Calculated properties

Au<sub>2</sub>Ag<sub>2</sub>La (I4/mmm); r2SCAN; interband imaginary permittivity ε″ at 3 eV: 6.0; interband imaginary permittivity ε″ at 5 eV: 7.4